wurtzite Zn0.67Mg0.33O with Se on 4.17% of the anion sites, stress-free, one quasi-random Zn32Mg16O46Se2 cell, single domain
functional: r²SCAN+rVV10
remark: not checked against measurements
elastic constant C11: 199 GPa
elastic constant C12: 117 GPa
elastic constant C13: 104 GPa
elastic constant C33: 186 GPa
elastic constant C44: 42 GPa

polar orthorhombic (Pca21) Hf0.5Zr0.5O2 with Se on 1.56% of the anion sites, stress-free, one quasi-random Hf16Zr16O63Se cell, single domain, axis 1 the long one and 3 along the polarization as counted from fluorite
functional: LDA
remark: not checked against measurements
elastic constant C11: 406 GPa
elastic constant C22: 392 GPa
elastic constant C33: 375 GPa
elastic constant C23: 136 GPa
elastic constant C13: 130 GPa
elastic constant C12: 167 GPa

polar orthorhombic ZrO2 (space group 29) with cation-site Ho at 6.25% and compensating O vacancies on 1.56% of the O sublattice, cell and ions relaxed to zero stress, single Zr30Ho2O63 SQS cell, single-domain state, 1 along the long axis, 3 along P measured from the fluorite phase
functional: r2SCAN
remark: not checked against measurements
elastic constant C11: 338 GPa
elastic constant C22: 373 GPa
elastic constant C33: 372 GPa
elastic constant C23: 125 GPa
elastic constant C13: 104 GPa
elastic constant C12: 135 GPa

scandium-doped wurtzite ZnO (12.5% of the cation sites) with 6.25% compensating cation vacancies, no applied stress, one SQS realization with cell contents Zn39Sc6O48, uniformly poled (one domain)
functional: HSE06
remark: not checked against measurements
elastic constant C11: 180 GPa
elastic constant C12: 104 GPa
elastic constant C13: 87 GPa
elastic constant C33: 151 GPa
elastic constant C44: 40 GPa

Sr/Nb co-substituted Pca2₁ ZrO2 (Sr on 6.25% of cation sites, Nb on 12.5% of cation sites), cell and ions relaxed to zero stress, single Zr26Nb4Sr2O64 SQS cell, single-domain state, 1 along the long axis, 3 along P measured from the fluorite phase
functional: HSE06
remark: not checked against measurements
elastic constant C11: 233 GPa
elastic constant C22: 352 GPa
elastic constant C33: 365 GPa
elastic constant C23: 116 GPa
elastic constant C13: 62 GPa
elastic constant C12: 85 GPa

wurtzite ZnS with 4.17% Cd on the cation sublattice, no applied stress, one SQS realization with cell contents Zn46Cd2S48, uniformly poled (one domain)
functional: LDA
remark: not checked against measurements
elastic constant C11: 135 GPa
elastic constant C12: 65 GPa
elastic constant C13: 51 GPa
elastic constant C33: 161 GPa
elastic constant C44: 30 GPa

ZnO (wurtzite), Na content 16.7% and B content 16.7% of cation sites, no applied stress, one SQS realization with cell contents Zn32Na8B8O48, uniformly poled (one domain)
functional: HSE06
remark: not checked against measurements
elastic constant C11: 129 GPa
elastic constant C12: 63 GPa
elastic constant C13: 50 GPa
elastic constant C33: 125 GPa
elastic constant C44: 32 GPa

polar orthorhombic Hf0.5Zr0.5O2 (space group 29) with cation-site Ba at 6.25% and compensating O vacancies on 3.12% of the O sublattice, one Hf15Zr15Ba2O62 quasi-random supercell as a single-domain (001) film, equibiaxial strain of 0%, Voigt axes set with 1 on the long axis and 3 on the polarization vector counted from the fluorite structure
functional: PBEsol
remark: not checked against measurements
elastic constant C11: 336 GPa
elastic constant C22: 314 GPa
elastic constant C33: 325 GPa
elastic constant C23: 104 GPa
elastic constant C13: 103 GPa
elastic constant C12: 125 GPa